We ran r2SCAN+D3(BJ)-ATM on K₃LuTa₂O₈ (potassium lutetium tantalum oxide) (P3̄m1, trigonal) and found that its theoretical smallest direct gap is 5.051 eV.

We ran SevenNet-0+D3(BJ) (machine-learned potential) on Cs₂YbCl₄ (cesium ytterbium chloride) (I4/mmm, tetragonal) (under biaxial strain of +1.5% in the (001) plane) and found that its volume is 35.7 Å³ per atom.